HfZrO4 (Pc, monoclinic), complex of a W dopant on a Hf site and an Al dopant on a Hf site, polar orthorhombic phase, Hf and Zr in alternate (001) planes, charge 0, spin 1/2, about C1 symmetry, nucleus: Zr with 7 O at 2.01 to 2.35 Å, 3.46 Å from the atom with the most spin; r²SCAN on HSE06 geometries; site spin magnetisation (Voronoi-cell integration) 0.005 electrons